Calculated properties

## CsCaPSe4 [P21/m]
r2SCAN+rVV10 results
electron mass (along b): 0.44 m_e
electron mass (at 19° from the normal to the ab plane): 0.75 m_e
electron mass (at 19° from a): 1.2 m_e

## InSbS4 [P2/m]
r2SCAN+rVV10 results
electron mass (at 9° from a): 0.37 m_e
electron mass (along b): 0.74 m_e
electron mass (at 9° from the normal to the ab plane): 1.2 m_e

## NpRbPo2 [R-3m]
r2SCAN+rVV10 results
electron mass (in the ab plane): 0.52 m_e
electron mass (along c): 1.1 m_e

## WScSr2O6 [P-1]
r2SCAN+U results
electron mass (at 2° from b): 0.56 m_e
electron mass (along [111]): 0.58 m_e

## MnZnPbF6 [P-31c]
r2SCAN+U results
electron mass (in the ab plane): 0.62 m_e
electron mass (along c): 0.65 m_e

## PbInBaH [P3m1]
r2SCAN+rVV10 results
electron mass (in the ab plane): 0.025 m_e
electron mass (along c): 0.37 m_e

## Rb2ZrAs2O8 [P-3]
DFT (r2SCAN) results
electron mass (in the ab plane): 0.86 m_e
electron mass (along c): 1.7 m_e

## C16H18N2O3 [P21]
r2SCAN+rVV10 results
electron mass (along b): 1.9 m_e
electron mass (at 15° from the normal to the bc plane): 3.2 m_e
electron mass (at 15° from c): 5.3 m_e

## VTiTlO6 [P4_2nm]
DFT (r2SCAN) results
electron mass (in the ab plane): 1.9 m_e
electron mass (along c): 1.1 m_e

## AuBaTeF [P4/nmm]
r2SCAN+rVV10 results
electron mass (in the ab plane): 0.26 m_e
electron mass (along c): 2.5 m_e

## MoSnCsF6 [Imma]
r2SCAN+U results
electron mass (along b): 1.0 m_e
electron mass (along c): 1.0 m_e
electron mass (along a): 1.2 m_e

## Cu2CdGeTeSe3 [Cm]
r2SCAN+rVV10 results
electron mass (normal to the ab plane): 0.047 m_e
electron mass (along b): 0.054 m_e
electron mass (along a): 0.067 m_e

## SnBiSe [P3m1]
r2SCAN+rVV10 results
electron mass (in the ab plane): 0.23 m_e
electron mass (along c): 0.10 m_e

## defect chalcopyrite mercury gallium telluride
r2SCAN+rVV10 results
electron mass (in the ab plane): 0.15 m_e
electron mass (along c): 0.24 m_e

## PaRb2Po3 [C2/m]
r2SCAN+rVV10 results
electron mass (at 6° from a): 15 m_e
electron mass (along b): 23 m_e
electron mass (at 6° from the normal to the ab plane): 38 m_e

## AgPuP2O8 [P-1]
DFT (r2SCAN) results
electron mass (at 3° from b): 6.5 m_e